Simulation summary

amorphous 1:3:2 indium-gallium-zinc oxide, Zn atom (bonded to 5 O and 1 H; to 5 O without the defect; 1.98 Å from the defect) at interstitial H (charge -1; as H on metal; nearest metals In at 1.8 Å, Zn at 2.0 Å, In at 2.8 Å, Ga at 2.9 Å and Zn at 3.2 Å) | r2SCAN (remark: not checked against measurements; a learned potential made the glass; usually not the lowest form at this charge; without the cell's charged background, about 0.2 eV higher per unit of positive charge; with the core hole its sign may differ) | initial-state Zn 1s binding energy relative to the average for zinc in the defect-free film: -0.13 eV | change in the atom's initial-state Zn 1s binding energy on introducing the defect: -0.07 eV
clean Al(111), Hf atom (bonded to 4 Cl, and to 3 Al of the surface) of intact adsorbed HfCl4, at a coverage of 0.91/nm² | PBEsol ΔSCF on r2SCAN+rVV10 geometries (remark: its lab check passed, but had no case like this; its calibration, in a metal, may not carry over; less sure for a transition metal in a compound) | binding energy E_b of the hafnium 4f7/2 level with respect to the Fermi energy after calibration to one experimental line: 15.68 eV
Mo, Ni substitutional paired with a single vacancy (NiMo–VMo), most stable configuration on the diffusion path | r2SCAN (remark: the same calculation in PBEsol missed its lab check) | diagonal component of the isotropic elastic dipole tensor, P_11 = P_22 = P_33 (positive for lattice expansion): -16.7 eV
reaction Al(N(CH3)2)3* → Al(N(CH3)2)2* + N(CH3)2* on Al/Rh-terminated RhAl(110) precovered with 12.4 F per nm², slab area 1.77 × 10⁻¹⁴ cm² per cell | RPBE//rev-vdW-DF2 (remark: the surface itself rearranges; the layer rearranges into a higher form than its reference, and a lower one may exist; an adsorbed state may be short-lived; the layer has a lower arrangement that the search missed; the layer rearranges into a lower form than its reference; may include a further rebuilding of the surface) | energy barrier for the surface reaction from the adsorbed initial state: 0.21 eV
Fe-doped tetragonal (P42/nmc) HfO2 with Fe on 18.8% of cation sites and compensating vacancies on 4.69% of O sites, 0 GPa, Hf26Fe6O61 quasirandom supercell, single configuration | r2SCAN (remark: not checked against measurements; the tetragonal cell is distorted, and is tetragonal only on average) | smallest pseudocubic lattice constant: 5.030 angstrom | intermediate axis length of the pseudocubic unit cell: 5.073 angstrom | longest edge of the pseudocubic cell: 5.136 angstrom
the first transition state in the aqueous cleavage of the Ge-H bond of Ge(GeH3)2F-H (a cluster model of germanium) by OH⁻, 3 further explicit waters, etchant at 1 mol/L, associative path; at this point: Ge-O forms and 2 H transfers | B3LYP-D4/C-PCM | germanium–hydrogen separation along the bond to the leaving group: 1.541 angstrom | magnitude of the imaginary frequency ν‡: 815 cm^-1 | internuclear distance of the nascent Ge–O bond: 2.557 angstrom | angle between the incoming and leaving groups at the reaction center: 79 degrees
near-interfacial V_O in an amorphous Al2O3/SiO2 bilayer, both layers amorphous, site with 1 Al and 1 Si neighbors in amorphous SiO2, 0.5 Å away from interface 1 | TASK (remark: one site in one model; a metastable level in HSE06; the same calculation in HSE06 missed its lab check) | (+2/+1) charge transition level above the VBM of amorphous Al2O3: 1.70 eV | (+1/0) charge transition level above the VBM of amorphous Al2O3: 0.91 eV
orthorhombic Y3Ge5, r2SCAN-relaxed structure, a < c < b | r2SCAN with spin–orbit coupling | G/A (ballistic) across (111): 0.220 ×10¹⁵ S/m²